DFT results

We ran DFT-PBE on Mo3Ni [Pm-3m] and found that its lowest optical-branch frequency at the BZ center (negative for an imaginary mode) is 178.8 cm⁻¹.

We ran PET-OMat-S (machine-learned potential) on tetragonal ScAgV₂O₆ [I-42m] and found that its lowest optical-branch frequency at the BZ center (negative for an imaginary mode) is -378.5 cm⁻¹.

When monoclinic Co₃Ni₅Si₈ [Pm] is calculated with GFN1-xTB (tight binding), the lowest optical-branch frequency at the BZ center (negative for an imaginary mode) is 71.20 cm⁻¹.

We ran GFN1-xTB (tight binding) on trigonal NbWSSe₃ [P3m1] and found that its lowest optical-branch frequency at the BZ center (negative for an imaginary mode) is 13.75 cm⁻¹.

We ran DFT-PBE on hexagonal NaAuTe [P6₃/mmc] (uniaxially strained by -0.5% along [0001]) and found that its lowest optical-branch frequency at the BZ center (negative for an imaginary mode) is 10.34 cm⁻¹.

We ran MACE-MPA-0 (machine-learned potential) on trigonal Ti₃Ta₃Al₂C₄ [P3m1] and found that its lowest optical-branch frequency at the BZ center (negative for an imaginary mode) is 49.86 cm⁻¹.

When ZrAlB4 [Pmmm] (+1% biaxial strain in the (001) plane) is calculated with DFT (LDA), the lowest optical-branch frequency at the BZ center (negative for an imaginary mode) is 142.3 cm⁻¹.

When CaMgSi [Pnma] (+2.4% uniaxial strain along [001]) is calculated with DFT (r2SCAN), the lowest optical-branch frequency at the BZ center (negative for an imaginary mode) is 126.6 cm⁻¹.

We ran PET-OMAD-S (machine-learned potential) on tetragonal RbN₂ [I4/mmm] (using the CsN₂ cell parameters) and found that its lowest optical-branch frequency at the BZ center (negative for an imaginary mode) is 100.6 cm⁻¹.

We ran PET-MAD-S 1.6 (machine-learned potential) on tetragonal Hf₂SeSH₄ [P4/mmm] and found that its lowest optical-branch frequency at the BZ center (negative for an imaginary mode) is -339.6 cm⁻¹.

We ran PBEsol+D3(BJ) on a nanosheet of indium monoselenide and found that its lowest optical-branch frequency at the BZ center (negative for an imaginary mode) is 35.60 cm⁻¹.

When Mg2TiGeO6 [R3] is calculated with DFT-PBEsol, the lowest optical-branch frequency at the BZ center (negative for an imaginary mode) is 197.8 cm⁻¹.

We ran DFT-PBEsol on trigonal PbSn₂SSe₂ [P-3m1] (-2.4% isotropic strain within the (11-20) plane) and found that its lowest optical-branch frequency at the BZ center (negative for an imaginary mode) is 33.35 cm⁻¹.

When CoNi3Si8 [Pmmm] (+1% biaxial strain in the (001) plane) is calculated with DFT-PBE, the lowest optical-branch frequency at the BZ center (negative for an imaginary mode) is 112.1 cm⁻¹.

When orthorhombic ordered Ga₀.₂₅Al₀.₇₅As [Amm2] (uniaxially strained by +3% along [100]) is calculated with DFT-PBEsol, the lowest optical-branch frequency at the BZ center (negative for an imaginary mode) is 62.60 cm⁻¹.

We ran SevenNet-l3i5 (machine-learned potential) on Y2PtZn [P4/mmm] (+0.5% biaxial strain in the (001) plane) and found that its lowest optical-branch frequency at the BZ center (negative for an imaginary mode) is 67.30 cm⁻¹.

When chalcopyrite zinc tin phosphide is calculated with PET-MAD-S 1.6 (machine-learned potential), the lowest optical-branch frequency at the BZ center (negative for an imaginary mode) is 87.14 cm⁻¹.

We ran DFT (r2SCAN) on cubic TiFe [Pm-3m] (+3.6% isotropic strain within the (001) plane) and found that its lowest optical-branch frequency at the BZ center (negative for an imaginary mode) is 226.7 cm⁻¹.

We ran DFT (r2SCAN) on trigonal ScLaAl₂O₆ [P-3m1] and found that its lowest optical-branch frequency at the BZ center (negative for an imaginary mode) is 109.8 cm⁻¹.

When cubic AuCu₂In [F-43m] is calculated with SevenNet-l3i5 (machine-learned potential), the lowest optical-branch frequency at the BZ center (negative for an imaginary mode) is 79.41 cm⁻¹.

We ran DFT-PBEsol on MgZnO2 [R3m] (+1.6% biaxial strain in the (0001) plane) and found that its lowest optical-branch frequency at the BZ center (negative for an imaginary mode) is 120.4 cm⁻¹ and its average high-frequency dielectric constant is 3.926.

We ran DFT-PBE on antifluorite sodium telluride (uniaxial strain ∥ [111]: +2.4%, transverse dimensions constant) and found that its lowest optical-branch frequency at the BZ center (negative for an imaginary mode) is 117.4 cm⁻¹ and its average high-frequency dielectric constant is 4.328.

We ran CHGNet 0.3.0 (machine-learned potential) on cubic MgPb₂TeO₆ [Fm-3m] (+1% isotropic strain within the (001) plane) and found that its lowest optical-branch frequency at the BZ center (negative for an imaginary mode) is -168.7 cm⁻¹.

We ran DFT (LDA) on tetragonal strontium diazenide [I4/mmm] and found that its lowest optical-branch frequency at the BZ center (negative for an imaginary mode) is 259.5 cm⁻¹.

We ran DFT-PBE on tetragonal InGaAl₂P₄ [P-4m2] and found that its lowest optical-branch frequency at the BZ center (negative for an imaginary mode) is 70.92 cm⁻¹.

We ran MACE-MPA-0 (machine-learned potential) on Hg4S3Se [P3m1] and found that its lowest optical-branch frequency at the BZ center (negative for an imaginary mode) is 13.15 cm⁻¹.

We ran PET-OMAD-S+D3(BJ) (machine-learned potential) on cubic barium hexaboride [Pm-3m] (biaxially strained by -3.6% in the (110) plane, cell otherwise fixed) and found that its lowest optical-branch frequency at the BZ center (negative for an imaginary mode) is 228.0 cm⁻¹.

We ran DFT-PBE on tetragonal ordered CdS₀.₅Se₀.₅ [P-4m2] (uniaxially strained by +2% along [100]) and found that its lowest optical-branch frequency at the BZ center (negative for an imaginary mode) is 45.88 cm⁻¹.

We ran PET-OMat-S+D3(BJ) (machine-learned potential) on rhombohedral ordered Mg₀.₅Zn₀.₅Se [R3m] and found that its lowest optical-branch frequency at the BZ center (negative for an imaginary mode) is 49.02 cm⁻¹.

We ran MACE-MPA-0+D3(BJ) (machine-learned potential) on cubic ordered Sc₀.₂₅In₀.₇₅N [Pm-3m] (-4.5% isotropic strain within the (001) plane) and found that its lowest optical-branch frequency at the BZ center (negative for an imaginary mode) is -157.2 cm⁻¹.

We ran SevenNet-l3i5 (machine-learned potential) on hexagonal Pd₂RuIrGe₂ [P-6m2] and found that its lowest optical-branch frequency at the BZ center (negative for an imaginary mode) is 38.11 cm⁻¹.

When rhombohedral In₂GaAl₂P₅ [R3m] is calculated with SevenNet-l3i5 (machine-learned potential), the lowest optical-branch frequency at the BZ center (negative for an imaginary mode) is 45.27 cm⁻¹.